Calculated properties

| Compound | Symmetry | Case | Functional | Remark | Result |
|---|---|---|---|---|---|
| VSn2S6 | C2/m | - | rVV10 | - | volume 22.0 A^3/atom |
| Ta6NiAl | Pm-3 | - | PET-OMat-S (machine-learned potential) | - | longitudinal sound speed in the polycrystalline material 4.438 km/s; vt (polycrystal) 2.380 km/s; Debye temperature (elastic) 307.6 K |
| CsCl-type CoSi | Pm-3m | +1% uniaxial strain along [111] | DFT (r2SCAN) | - | net spin moment 0.46 μB/atom |
| BiCu2LaO2Se2 | No. 35 | - | SevenNet-0 (machine-learned potential) | - | Voigt–Reuss–Hill shear modulus 25.21 GPa; VRH Young's modulus 67.71 GPa; Poisson's ratio (Voigt–Reuss–Hill average) 0.343; longitudinal sound speed in the polycrystalline material 3.715 km/s; vt (polycrystal) 1.815 km/s; Debye temperature (elastic) 231.5 K |
| Ta11Cr | Cmmm | +2.4% biaxial strain in the (001) plane | DFT (r2SCAN) | - | volume 17.9 A^3/atom |
| In3CuSc2 | No. 156 | - | DFT (LDA) | - | formation enthalpy -0.42 eV/atom |
| SnCo4Hf8Sb3 | No. 8 | - | hybrid DFT (HSE06) | doubtful: it includes the strain energy of another functional's geometry | formation enthalpy -0.37 eV/atom |
| ordered Al0.5In0.5Cl3 | No. 15 | - | MACE-MPA-0+D3(BJ) (machine-learned potential) | - | Voigt–Reuss–Hill shear modulus 10.26 GPa; VRH Young's modulus 25.91 GPa; Poisson's ratio (Voigt–Reuss–Hill average) 0.263 |
| CdMnMg2SeTe3 | No. 6 | - | rSCAN | not the ground state | calculated E_gap 1.62 eV |
| Sn2VHfS8 | No. 156 | biaxial ε∥ = -0.5%, (0001) plane | r²SCAN+D3(BJ) | - | net spin moment 0.08 μB/atom |
| Hg2Cd3S3Te2 | No. 119 | - | DFT (r2SCAN) | without LO-TO splitting | maximum zone-center phonon frequency (no LO-TO splitting) 261 cm-1 |
| Al2NiS4 | No. 12 | in the NiCr2S4 lattice | DFT-PBEsol | - | nearest-neighbor distance averaged over all atoms 2.289 Å; mean distance between the aluminum site and the 6 closest atoms 2.356 Å |